Compound & Symmetry & System & Method & Remark & Work function [eV] \\
\hline
ThFe2Si2 & I4/mmm & (100) surface, 8.0 Å film & DFT (PBEsol) & - & 4.33 \\
TiTa$_{2}$Ru$_{4}$Al (11-20) & No. 166 & 10.9 Å film & DFT (PBEsol) & - & 4.71 \\
dititanium carbide (Ti$_{2}$C) & No. 164 & (11-20) slab, 9.1 Å film & vdW-DF3-opt2 & - & 3.55 \\
Nb$_{4}$Mo (110) & No. 87 & 10.3 Å film & DFT (r2SCAN) & - & 3.69 \\
Ba5Sr2 & R-3m & (11-20) surface, 6.8 Å film & hybrid DFT (HSE06) & - & 2.36 \\
Y$_{3}$Sb$_{2}$Te & - & thin (10-10)-oriented layer, about 11 Å thick ({211} on the underlying cubic axes), with Sc for the outermost Y & vdW-DF-cx & - & 3.50 \\
Cu2InSe2S & Cc & (010) surface, 17.6 Å film & DFT (r2SCAN) & - & 5.59 \\
Fe$_{3}$As (111) & No. 221 & 6.2 Å film & MS-B86bl & - & 4.30 \\
FePd$_{3}$ (11-20) & No. 166 & 5.4 Å film & r2SCAN+rVV10 & - & 4.76 \\
La$_{2}$RuPd (110) & No. 225 & 12.6 Å film & DFT (PBEsol) & - & 3.12 \\
B2 VRu & Pm-3m & (110) surface, 8.4 Å film & hybrid DFT (HSE06) & - & 4.70 \\
Fe$_{2}$GeO$_{5}$ (001) & No. 63 & 4.7 Å film & DFT (PBEsol) & - & 5.52 \\
ZrTiCoPd & - & thin (110)-oriented layer, about 8 Å thick (on the ordered crystal's own axes), with Fe for the outermost Co & DFT (r2SCAN) & - & 3.88 \\
Ir2Si & Pnma & (100) surface, 7.9 Å film & DFT (LDA) & - & 5.07 \\
Pd$_{2}$Al & - & thin (001)-oriented layer, about 15 Å thick, with Ag for the outermost Pd & hybrid DFT (HSE06) & doubtful & 4.28 \\
Y$_{6}$FeSn$_{2}$ (10-10) & No. 189 & 7.0 Å film & hybrid DFT (HSE06) & - & 3.21 \\